Crystal, System, Functional, Remark, "F binding energy for a Fermi level at the top of the Si valence band, measured from interstitial F lying 7.8 Å into the Si (positive means bound) [eV]", Binding energy with respect to the fluorine interstitial 7.8 Å deep in the silicon (positive when bound) for a Fermi level in the middle of the silicon band gap [eV], Binding energy with respect to the fluorine interstitial 7.8 Å deep in the silicon (positive when bound) for a Fermi level at the silicon conduction band edge [eV]
Si dangling bond (backed by two O and one Si) with added F near the interface of SiO2 on Si(110), 1.4 Å into the a-SiO2 from interface 1, r2SCAN, "one site in one model; the site was built around H, so may be tight; a lower structure may be missing; not checked against measurements", 3.34, 4.01, 4.01